First-principles data

With PBEsol+U, we obtain for zircon GdO4V a max. polar LO freq. of 942 1/cm.

Calculations on CaNbO3 (space group Pnma) with DFT (r2SCAN) yield a mean coefficient of linear thermal expansion at 1000 K of 10.0 ppm/°C and a mean coefficient of linear thermal expansion at 1300 K of 10.1 ppm/°C.